ordered CrAs0.75P0.25 in Pmm2, orthorhombic by r2SCAN => G 62.0 GPa, Young modulus 156 GPa, Poisson's coefficient ν 0.25, ρ_calc 5.94 g/cm3, bulk modulus of elasticity 106 GPa, universal anisotropy index A^U 1.1
C6H12CaO12Zn in C2/c by r2SCAN+rVV10 => effective mass of electrons along the crystallographic a axis 1.1 m_e, electron effective mass along the b axis 1.5 m_e, me* (⊥ ab) 3.2 m_e
Fe4Rh4Ir5 in I4/m, tetragonal by r2SCAN => total magnetic moment per atom 0.00 μB per atom
Cd2CoF6 in P42/mnm, tetragonal by r2SCAN+U => shortest Co–F distance 2.03 Å, shortest Cd–F distance 2.20 Å
Sc2FeRh in P4/mmm, tetragonal by r2SCAN => E_f -0.48 eV/atom
Rb2CoF5 in Pmmm by HSE06 => calculated minimum direct energy gap 4.10 eV
Cu5Si2S7 in Cc by HSE06 => calculated VBM–CBM gap 0.00 eV
Ir7Al in Fm-3m, cubic by r2SCAN (remark: metallic, and in good metals electrons carry most of the heat) => carrier thermal conductivity at 300 K according to the Wiedemann–Franz law 83 W m-1 K-1, Pugh's ductility index (B/G) 1.70, longitudinal wave velocity 5.52 km s⁻¹, shear-wave speed cs 3.17 km s⁻¹, Debye-averaged speed of sound 3.52 km s⁻¹, TD 434 K, amorphous limit of the lattice thermal conductivity 1.1 W m-1 K-1
NaSn2F5 in P42/nbc, tetragonal by r2SCAN => ⟨q_Bader⟩(Na) 0.91 e, ⟨q_Bader⟩(Sn) 1.57 e, ⟨q_Bader⟩(F) -0.81 e
Ba4N2HI in R-3m by r2SCAN+rVV10 => energy offset between the first and second valence bands 0.03 eV
CmCoH6 in R-3m, rhombohedral by r2SCAN => Cm magnetic moment 6.47 Bohr magnetons, on-site magnetic moment m_Co 0.09 Bohr magnetons
Ag4SiO4 in P42/n by r2SCAN => modulus of the oxygen nuclear quadrupole coupling e²Qq/h 3.32 MHz, highest NQR transition frequency for O 0.919 MHz
V2CrIr9 in P4/mmm, tetragonal by r2SCAN => density of states at the Fermi level with spin-orbit coupling 0.68 per eV per atom, spin-orbit-corrected cohesive energy E_coh 6.29 eV/atom
Ti5Al2Sn in I4/mmm, tetragonal by r2SCAN (remark: metallic, and in good metals electrons carry most of the heat) => Pugh's ductility index (B/G) 1.65, longitudinal wave velocity 6.44 km s⁻¹, shear-wave speed cs 3.73 km s⁻¹, Debye-averaged speed of sound 4.14 km s⁻¹, TD 479 K, amorphous limit of the lattice thermal conductivity 1.2 W m-1 K-1
K4BaF6 in R-3c, rhombohedral by r2SCAN => CBM effective mass 0.58 m_e
LiCoF6 in P-1, triclinic by r2SCAN+U => volume per atom 11.0 Å3/atom